DFT results

With LDA, we obtain for polar orthorhombic (Pca21) ZrO2 with Gd on 3.12% of the cation sites and Nb on 3.12% of the cation sites (stress-free, one quasi-random Zr30GdNbO64 cell, uniform polarization reversal with oxygen crossing the cation planes, through Pbcm) (remark: not checked against measurements) a switching barrier of 128.2 meV per formula unit, an energy of the reversed state relative to the start, with the dopants left in place of 0.2 meV per formula unit and a spontaneous polarization (half the charge switched along c) of 66.1 μC/cm².
Calculations on polar orthorhombic (Pca21) HfO2 ((101) film, -3% biaxial strain, homogeneous switching via Pbcm with O crossing the cation planes) with r2SCAN+rVV10 (remark: not checked against measurements) yield a switching barrier of 130.6 meV per formula unit, a spontaneous polarization (half the charge switched along c) of 66.3 μC/cm² and a spontaneous polarization (normal to the film) of 49.1 μC/cm².
With GGA-PBEsol, we obtain for polar orthorhombic (Pca21) ZrO2 with Y on 6.25% of the cation sites and compensating vacancies on 1.56% of the O sites, with the dopants filling adjacent cation planes in turn, normal to the polar phase's c axis (stress-free, Zr30Y2O63 cell, lowest unconstrained path found for polarization reversal in 32 formula units) (remark: not checked against measurements) a switching barrier of 15.2 meV per formula unit.
With r²SCAN, we obtain for wurtzite-structure Al0.67Sc0.33N with 8.33% of its cation sites occupied by La (ε = -2% (biaxial), (0001) film, Al28Sc16La4N48 SQS supercell, collective wurtzite-to-wurtzite inversion via the layered-hexagonal geometry) (remark: not checked against measurements) a switching barrier of 438.0 meV per formula unit, an energy of the reversed state relative to the start, with the dopants left in place of 11.3 meV per formula unit and a spontaneous polarization (half the charge switched along c) of 116.1 μC/cm².
Calculations on ZrO2:(Ga,Nb) in the polar Pca2₁ phase, on 6.25% and 6.25% of cation sites respectively (at zero stress, one Zr28Ga2Nb2O64 SQS realization, spatially uniform switching, roles of polar and spacer layers exchanged) with HSE06 on r2SCAN+rVV10 geometries (remark: not checked against measurements; the band's highest image may be no saddle; may be too low, as this method's own top may lie elsewhere; another path to the same state is lower) yield a switching barrier of 17.8 meV per formula unit.
With r²SCAN, we obtain for the polar Pca2₁ phase of ZrO2 with 3.12 cat.% Si (stress-free, single Zr31SiO64 special quasirandom structure, collective polarization reversal through the nonpolar tetragonal intermediate) (remark: not checked against measurements) a switching barrier of 6.2 meV per formula unit, an energy of the reversed state relative to the start, with the dopants left in place of 0.2 meV per formula unit and a spontaneous polarization (half the charge switched along c) of 45.0 μC/cm².
Calculations on wurtzite-structure ZnO with 66.7% of its cation sites occupied by Mg (ε = +2% (biaxial), (0001) film, Mg32Zn16O48 SQS supercell, collective wurtzite-to-wurtzite inversion via the layered-hexagonal geometry) with r2SCAN+rVV10 (remark: not checked against measurements) yield a switching barrier of 29.7 meV per formula unit and an energy of the reversed state relative to the start, with the dopants left in place of -0.2 meV per formula unit.
With r2SCAN+rVV10, we obtain for polar orthorhombic (Pca21) ZrO2 with Gd on 6.25% of the cation sites and compensating vacancies on 1.56% of the O sites ((001) film at 0% biaxial strain, one quasi-random Zr30Gd2O63 cell, uniform polarization reversal with oxygen crossing the cation planes, through Pbcm) (remark: not checked against measurements) a switching barrier of 147.8 meV per formula unit, an energy of the reversed state relative to the start, with the dopants left in place of 16.0 meV per formula unit and a spontaneous polarization (half the charge switched along c) of 67.8 μC/cm².
Calculations on polar orthorhombic (Pca21) ZrO2 with Ti on 6.25% of the cation sites ((111) film at -1% biaxial strain, one quasi-random Zr30Ti2O64 cell, uniform polarization reversal with the polar and spacer layers swapping roles) with r²SCAN (remark: not checked against measurements) yield a switching barrier of 35.0 meV per formula unit, an energy of the reversed state relative to the start, with the dopants left in place of 0.0 meV per formula unit and a spontaneous polarization (half the charge switched along c) of 53.5 μC/cm².
Calculations on wurtzite-structure Al0.67Sc0.33N with 4.17% of its cation sites occupied by B (stress-free, one Al30Sc16B2N48 SQS, most favourable unconstrained ferroelectric reversal path identified in a cell of 48 f.u.) with r2SCAN+rVV10 (remark: not checked against measurements) yield a switching barrier of 50.4 meV per formula unit.
With LDA, we obtain for Pca2₁ Hf0.5Zr0.5O2 with 6.25% Co on cation sites, compensated by vacancies on 3.12% of O sites (at zero stress, one Hf15Zr15Co2O62 SQS realization, spatially uniform switching, roles of polar and spacer layers exchanged) (remark: not checked against measurements) a switching barrier of 46.7 meV per formula unit and an energy of the reversed state relative to the start, with the dopants left in place of 37.3 meV per formula unit.
With HSE06 on r2SCAN+rVV10 geometries, we obtain for the polar Pca2₁ phase of Hf0.5Zr0.5O2 with 6.25 cat.% Ge ((111) film, biaxial strain ε = +2%, one Hf15Zr15Ge2O64 quasirandom cell, lowest-lying unconstrained +P to −P path found, 32 f.u.) (remark: not checked against measurements) a switching barrier of 19.3 meV per formula unit.